Computed values

Formula	Symmetry	System	Functional	Remark	Result
ordered W0.5Mo0.5STe	Cm, #8	-	PET-OMat-S+D3(BJ) (machine-learned potential)	-	shear modulus (VRH average) 27.61 GPa; modulus of elasticity (Hill average) 69.67 GPa; ν_H 0.262
ordered ZnS0.5Se0.5	Cm, #8	(010) facet, 5.8 Å film	DFT-PBE	doubtful: it includes the strain energy of another functional's geometry	surface energy σ 0.49 J m⁻²
SbAs (antimony arsenide)	R3m, #160	neutral arsenic vacancy (VAs), 32-atom cell	DFT-r2SCAN	-	mean outward NN displacement Δr around the defect -0.116 Å; maximum host-atom displacement Δr_max 0.116 Å
CoPt2NiSi4	Pm	under +0.5% of biaxial strain in the (001) plane (on the ordered crystal's own axes)	DFT (LDA)	-	mean density of states in a window of roughly ±0.4 eV centred on E_F 0.276 states/eV per atom
titanium tungsten nitride (TiWN)	P31m, #157	neutral native titanium interstitial (Ti_i), 27-atom cell, from the pure elements	SevenNet-l3i5 (machine-learned potential)	-	defect formation enthalpy ΔH_f 3.90 eV
2H-silicon carbide	P63mc, #186	(10-10) facet, 10.7 Å film, hydrogen-capped	DFT-r2SCAN	-	slab thickness between the outermost non-H nuclei 8.828 Å; shortest distance between non-H atoms 1.869 Å
hafnium nickel silicide (HfNi2Si2)	I4/mmm, #139	-	DFT-r2SCAN	-	mean density of states in a window of roughly ±0.2 eV centred on E_F 0.491 states/eV per atom
gold copper antimonide (AuCuSb)	Pmm2, #25	neutral antimony vacancy (VSb) (next to 6 Au and 3 Cu), 24-atom cell	DFT-PBE	-	mean density of states in a window of roughly ±0.4 eV centred on E_F 0.314 states/eV per atom
KAgSiO3	C2/c, #15	-	MACE-MPA-0 (machine-learned potential)	-	wavenumber of the lowest-lying optical phonon at the Brillouin zone centre (negative if imaginary) -38.45 cm-1
aluminum gallium nitride (AlGa5N6)	P31m, #157	-	DFT-PBE	-	directional harmonic mean hole mass ⟨1/m_h*⟩⁻¹ 0.456 m0
rhombohedral bismuth selenide	-	ultrathin sheet, 1 layer	DFT (LDA)	-	valence band maximum below the vacuum level 6.09 eV
TiPtSSe3	P3m1	neutral H interstitial, 24-atom cell, from the pure elements	SevenNet-l3i5 (machine-learned potential)	doubtful: it includes the strain energy of another functional's geometry	defect formation enthalpy ΔH_f 0.66 eV
sodium indium telluride (NaInTe2)	I4/mcm, #140	(101) facet, 5.4 Å film	PBE0@PBE	-	E_vac − E_CBM 2.54 eV
Al4N3P	P3m1	neutral Li interstitial, 32-atom cell, from the pure elements	MACE-MPA-0 (machine-learned potential)	-	defect formation enthalpy ΔH_f 0.72 eV
zinc-blende SiGe	F-43m	-	DFT-r2SCAN	-	shear modulus (VRH average) 63.88 GPa; modulus of elasticity (Hill average) 153.0 GPa; second-order elastic constant C11 148.9 GPa; second-order elastic constant C12 52.04 GPa; second-order elastic constant C44 76.91 GPa
BaMn2As2	I4/mmm	Si substituting for As, 1 in 10	DFT-PBE	not the ground state	cell length a 3.905 Å; length of lattice vector c 13.44 Å; average bond length at the dopant site (4 nearest neighbors) 2.353 Å; lattice volume change on a per-atom basis -0.059 %
manganese aluminum carbide (Mn3AlC)	Pm-3m, #221	-	DFT-r2SCAN	-	atomic volume 12.4 Å3/atom
Ta4NbN5	P-6m2	-	DFT-PBE	-	mean density of states in a window of roughly ±0.4 eV centred on E_F 0.068 states/eV per atom
NbWMo2 intermetallic	Cmmm, #65	-	PET-OMat-S (machine-learned potential)	-	K_0 241 GPa
B3Sb2As	Imm2, #44	(100) facet, 7.2 Å film	PBE0@PBE	-	valence band maximum below the vacuum level 5.63 eV
fluorite-type nickel disilicide	-	manganese on the nickel site (MnNi), 1 in 8	DFT-PBE	-	ΔE_sub -0.14 eV
AlTaO4	C2/m	(001) surface, 6.2 Å film	DFT-PBE	-	valence band maximum below the vacuum level 6.81 eV
Mn2P2As3Cl3	P31m, #157	ultrathin sheet, 1 layer	DFT-PBE	doubtful	work function Φ 5.78 eV
Na3AsS2Se2	P21, #4	-	revTPSS	doubtful: it includes the strain energy of another functional's geometry	formation energy from the elements -0.79 eV atom⁻¹